Simulation summary

At the r²SCAN level, Ta5C3 [P2/m] shows a formation energy from the elements of -0.70 eV/atom. At the r2SCAN+rVV10 level, ScAs3Se6 [No. 2] shows a cell volume per atom of 24.5 Å³ per atom. According to r²SCAN, Re3Fe2B [No. 194] has a cell volume per atom of 12.6 Å³ per atom. At the r²SCAN level, CuHfVO5 [P-3m1] shows a calculated minimum direct band gap of 0.77 eV. At the r2SCAN+U level, CdFe4V2O12 [No. 1] shows a maximum atomic magnetic moment μ_max of 3.98 Bohr magnetons, a magnetization of 0.00 T and a min(E_non-FM) − E_FM of -35 meV per magnetic atom. At the r²SCAN level, CoAl3O6 [No. 146] shows a bulk elastic modulus of 259 GPa. At the r2SCAN+rVV10 level, SiB2O5 [No. 2] (spin polarisation off) shows a formation energy from the elements of -2.69 eV/atom. According to r²SCAN, K3MnGa2O6(OH)4 [No. 5] has a G-modulus of 10 GPa and a Young's modulus of elasticity of 27 GPa. At the r2SCAN+U level, Ti2GeO3 [Amm2] shows a cell volume per atom of 13.1 Å³ per atom. According to GGA-PBEsol, Ti5Co2AuC5 [No. 51] has a formation energy from the elements of -0.63 eV/atom. According to r²SCAN, Al2Hf3N5 [No. 160] has a density ρ of 9.30 g/cc, an E_compound − E_competing phases of 142 meV atom⁻¹, a cohesive energy of 6.68 eV/atom and a Fermi-level density of states of 0.26 per eV per atom. When Sc2O3 (Ia-3) is measured, the formation enthalpy is -1870 kJ/mol, or -3.87 eV/atom. At the r²SCAN level, Sc2O3 [No. 60] (spin polarisation off) shows a formation energy from the elements of -3.79 eV/atom.